Calculated properties

Ti5 cluster adsorbed on clean MgO(100), most stable structure that is 3D or stands on the surface; r2SCAN+rVV10; minimum Ti-Ti interatomic distance in the cluster 2.39 Å; shortest bond length to surface O 2.02 Å; net Bader charge of the cluster 0.11 e; Σm_Hirshfeld over the cluster atoms (spin only) 4.1 μ_B; cluster–support adhesion energy, E_adh (gas-phase cluster fixed in the adsorbed geometry as reference, positive for binding) 5.22 eV
gas-phase dissociation GaBr3(PMe3) → GaBr3 + PMe3; ωB97M-V//ωB97X-D3(BJ) (remark: not checked against measurements); 0 K bond dissociation energy 1.50 eV
a-Al2O3 (7.2 OH/nm²), reaction O-H* + MoO2Cl2 → O-MoO2Cl* + HCl at a full inhibitor layer of butylamine (bound by BuNH2 + OH* → C4H10N* + H2O; 3.6 per nm²), 1.11 nm² periodic slab model; HSE06-D3(BJ)//r2SCAN+rVV10 (remark: not checked against measurements; an unconfirmed saddle; one patch of a glass that a learned potential made; the slab has a lower form); TS energy relative to separated reactants -0.48 eV; energy barrier with respect to the adsorbed state 0.64 eV
hydroxylated (101) face of α-cristobalite SiO2 with 4.9 OH nm⁻² present as single silanols, band of the Si-O stretch of OH bonded to Si (mixed with the motion of the slab's own bonds; one mode per cell) at the reacting site after the step O-H* + GaMe3 → O-GaMe2* + CH4, slab model with a cell area of 1.6 nm²; r2SCAN+rVV10 (remark: such values missed their lab check in r2SCAN+rVV10; the product may have lower forms); ω_harm 921 1/cm; harmonic wavenumber after deuteration (H → D) 925 1/cm
the reaction SiH4* + Br* → SiH3* + HBr* on Si-terminated ZrSi2(021) (axes c < a < b); optB88-vdW//rev-vdW-DF2 (remark: the same calculation in rev-vdW-DF2 missed its lab check; a lower path, on which other bonds change too, may exist); E_a relative to separately adsorbed reactants 1.86 eV
Mo(CH2CHCH2)Cp(CO)2 adsorbed on Mo(111); r2SCAN+rVV10//rev-vdW-DF2 (remark: the same calculation in rev-vdW-DF2 missed its lab check; some starts fell apart, so it may be short-lived); chemisorption or physisorption energy (negative if bound) -4.52 eV; formation energy w.r.t. Mo(s) + CH4(g) + H2O(g) + H2(g) 9.58 eV
amorphous InGaZnO4, O atom (bonded to 1 In, 1 Ga and 1 Zn; 2.87 Å from the defect) at interstitial H (charge +1; as a hydroxyl; nearest metals In at 2.4 Å, Zn at 2.5 Å, Zn at 2.6 Å, In at 2.6 Å and Ga at 2.7 Å); r2SCAN (remark: not checked against measurements; a learned potential made the glass; without the cell's charged background, about 0.2 eV higher per unit of positive charge; with the core hole its sign may differ); O 1s BE shift (initial state only) vs. mean O BE of the defect-free film -0.33 eV; initial-state oxygen 1s core-electron binding energy minus that of the same atom without the defect 0.20 eV
HCl/InP(110) (6.1 molecules nm⁻² adsorbed on the clean surface), reaction HCl(g) → HCl(surface, split or whole), in-plane supercell area: 1.47 nm2; RPBE//r2SCAN+rVV10 (remark: r2SCAN+rVV10 missed its lab check on metals; a rebuilt layer, which a real surface needn't reach); mean ΔE_rxn from zero up to this coverage -0.81 eV; mean ΔE_rxn from 4.1 nm⁻² up to this coverage -0.21 eV
single molybdenum atom on the (110) face of rhodium; PBEsol (remark: the same calculation in r2SCAN+rVV10 missed its lab check on barriers; the adatom is metastable, as it's lower once it enters or rearranges the surface); hopping barrier along the easiest diffusion direction 0.403 eV; hopping barrier in the direction with the second-lowest diffusion barrier 2.000 eV; adatom–substrate atom exchange barrier 0.446 eV
otherwise hydrogen-saturated 2×1 silicon (001) surface, band of the Ge-H stretch of GeH2 bonded to two Si (the higher in wavenumber of 2 such; one mode per cell) at the reacting site before the step Cl* + H* → HCl(g) (with one atom from each of two neighbouring top atoms that aren't dimerised (GeH-Cl and GeH-H); each site atom also has an outer H), slab model with a cell area of 2.4 nm²; PBEsol (remark: not checked against measurements); IR intensity per cell from the dynamic dipole normal to the surface 1.0 km/mol
amorphous oxide of In and Ga in the atomic ratio 1:1, O atom (bonded to 3 In and 1 Ga; 2.95 Å from the defect) at interstitial H (charge -1; as H on metal; nearest metals Ga at 1.7 Å, In at 2.0 Å, Ga at 2.7 Å, In at 3.3 Å and In at 3.3 Å); r2SCAN (remark: not checked against measurements; a learned potential made the glass; usually not the lowest form at this charge; without the cell's charged background, about 0.2 eV higher per unit of positive charge; with the core hole its sign may differ); O 1s BE shift (initial state only) vs. mean O BE of the defect-free film -0.12 eV; initial-state oxygen 1s core-electron binding energy minus that of the same atom without the defect -0.17 eV
4H-SiC (P63mc), Cl on C's site next to a vacancy of Si, 4H polytype, charge +2, spin 3/2, on the hexagonal site of Si and the quasi-cubic site of C, about Cs symmetry, nucleus: Cl with 3 Si at 2.29 to 2.34 Å, part of the defect, 3.04 Å from the atom with the most spin; HSE06 (remark: a state with opposed spins is lower; the ground state is unsure; the isotropic part lacks core polarization; in a test radical the isotropic part was over 25% off the all-electron value); ³⁵Cl HFC tensor principal component (smallest in magnitude) 16.2 MHz; intermediate-magnitude principal value of the ³⁵Cl hyperfine tensor 16.5 MHz; ³⁵Cl A-tensor eigenvalue with the largest absolute value 22.4 MHz
C2H6* → 2 CH3* on Al/Ir-terminated IrAl(110); optB88-vdW//rev-vdW-DF2 (remark: not checked against measurements); ΔE_r (each adsorbed species calculated separately) 0.40 eV
t-phase Hf0.5Zr0.5O2 (P42/nmc) with 6.25% Y (cation-site basis) and 1.56% compensating O vacancies (O-site basis), lattice-matched to the polar phase's (111) plane under +2% biaxial strain, own minimum-energy orientation, cation disorder from a single Hf15Zr15Y2O63 SQS; PBEsol (remark: the same calculation in r2SCAN+rVV10 missed its lab check; the tetragonal cell is distorted, and is tetragonal only on average); energy relative to the polar orthorhombic Pca2_1 film 4.7 meV per formula unit
bare Cu(111) surface, reaction [C4H9O3P]H* + Hf(NEtMe)4 → [C4H9O3P]Hf(NEtMe)3* + HNEtMe (Hf(NEtMe)4 = tetrakis(ethylmethylamido)hafnium) at a full inhibitor layer of butylphosphonic acid (bound by BuPO3H2 → PC4H10O3* + ½ H2; 5.4 per nm²), less one molecule per cell,, 1.48 nm² periodic slab model; rev-vdW-DF2//r2SCAN+rVV10 (remark: not checked against measurements; an unconfirmed saddle; the reference layer relaxed to a lower form); TS energy relative to separated reactants 1.29 eV; energy barrier with respect to the adsorbed state 1.83 eV
gas-phase reaction RhCl3 + SiH4 → RhHCl2 + SiH3Cl; CCSD(T)//PBE0-D3(BJ) (remark: not checked against measurements; a ground state's spin is unsure; a large T1 diagnostic; the program warned about an electronic state); ΔH(298 K) of reaction -69.0 kJ/mol